First-principles data

r2SCAN+rVV10 gives F-43m GaSb(110) on I41/amd HfSiO4(100) a work of interfacial separation of 0.69 J m-2, a d$_{min}$ (film–substrate) of 2.06 Å and an interface dipole potential step ΔV of 0.01 eV.